compound  space group  case  theory  lowest optical phonon at the zone centre (negative if imaginary) [cm⁻¹]
Pb$_{2}$ZnSnS$_{4}$ (lead zinc tin sulfide)  No. 25  -  SevenNet-0 (machine-learned potential)  -136.9
SrAuO$_{2}$ (strontium gold oxide)  No. 166  -  hybrid DFT (HSE06)  106.7
SnBe$_{2}$SiP$_{4}$  No. 82  -  PET-OMAD-S (machine-learned potential)  125.5
Sr$_{2}$ScNbO$_{6}$ (strontium scandium niobium oxide)  No. 225  -  DFT-PBEsol  -158.7
Zr$_{6}$NO  No. 148  -  PET-OMat-S (machine-learned potential)  108.6
Co-Cu compound Co$_{3}$Cu$_{7}$  No. 12  -  PET-OMat-S (machine-learned potential)  101.7
ordered Si$_{0.5}$Ge$_{0.25}$Sn$_{0.25}$  No. 25  +4.5% biaxial strain in the (001) plane, other dimensions held  DFT (LDA)  83.97
Ru-W-Pt-Al compound RuWPtAl  No. 216  -  SOGGA  150.8